Computed values

Task: estimate the harmonic transition-state theory on r2SCAN+rVV10//rev-vdW-DF2 result for cyclo[CCCCHCH]* → CCHCHCC* on the Si/Ti-terminated (0001) surface of Ti5Si3 (remark: the same calculation in rev-vdW-DF2 missed its lab check on barriers; run without spin, with rev-vdW-DF2's change with spin added; the program warned about an electronic state).
Answer: log10 k_fwd (s⁻¹) at 200 °C -1.7, log10 k_fwd (s⁻¹) at 300 °C 1.0, log10 k_fwd (s⁻¹) at 400 °C 2.8 and decadic logarithm of the backward rate coefficient in s⁻¹ at 300 °C 7.7